Calculated properties

formula; case; method; remark; result
amorphous Si0.61B0.27Al0.12OxNy (N/(N+O) = 0.29); -; r²SCAN; a learned potential made the glass; ε(0) 4.904
amorphous Ga5Ge23Se72; -; r2SCAN+rVV10; a learned potential made the glass; "dielectric constant (electronic part) 6.13; static permittivity ε_s 8.71"
amorphous Zr0.7B0.3; -; r²SCAN; "a learned potential made the glass; this method failed its lab check"; "thermal conductivity (electronic + lattice) at room temperature 4.55 W/(m K); thermal conductivity due to electrons at room temperature 3.98 W/(m K); vibrational contribution to the thermal conductivity at room temperature 0.57 W/(m K)"
amorphous Ge39Se40Te21; -; r2SCAN+rVV10; a learned potential made the glass; "harmonic specific heat at 500 K 0.283 J/(g K); harmonic specific heat at 600 K 0.284 J/(g K)"
amorphous As43Te32Se25; -; r2SCAN with HSE06's shift; a learned potential made the glass; optical constant n at 1550 nm 3.811
amorphous SiO2; Ta on Si's site, mean over sites; r²SCAN; "the same calculation in HSE06 failed its lab check; a learned potential made the glass"; "(0/+) donor level above the valence band 3.78 eV; (-/0) acceptor level above the valence band 5.15 eV"
amorphous Nb58Si35Ti7 oxide; -; r2SCAN+rVV10; a learned potential made the glass; "Cahill–Pohl κ_min at room temperature 0.83 W/(m K); high-temperature minimum thermal conductivity (Cahill model) 0.90 W/(m K); P-wave velocity V_P 4.55 km s⁻¹; transverse speed of sound 2.68 km s⁻¹"
amorphous O0.6La0.4; Ru_La, mean value for the sites sampled; HSE; "this method missed its lab check; a learned potential made the glass"; "vertical charge transition level above the VBM, charge -1 to 0 1.90 eV; vertical charge transition level below the CBM, charge -1 to 0 2.89 eV"
amorphous Hf0.53Ta0.31Si0.16O2.155; -; r2SCAN+rVV10; a learned potential made the glass; "volumetric mass density 7.768 g/cm³; elastic modulus 120.541 GPa; average cation coordination number 5.792; average bond distance 2.014 angstrom; formation energy E_f -3.356 eV atom⁻¹"
amorphous Al0.64B0.23Si0.13O1.565; -; r2SCAN with HSE06's shift; a learned potential made the glass; "calculated Tauc-plot optical bandgap 6.099 eV; optical constant n at 633 nm 1.612"
amorphous B16Co58Si18Zr8; -; r²SCAN; a learned potential made the glass; "harmonic specific heat at 500 K 0.486 J/(g K); harmonic specific heat at 600 K 0.495 J/(g K)"
amorphous In19Te81; -; r2SCAN+rVV10; a learned potential made the glass; "harmonic specific heat at 100 K 0.169 J/(g K); harmonic specific heat at 150 K 0.184 J/(g K); harmonic specific heat at 200 K 0.190 J/(g K); harmonic specific heat at 250 K 0.194 J/(g K); harmonic specific heat at room temperature 0.195 J/(g K); harmonic specific heat at 400 K 0.197 J/(g K)"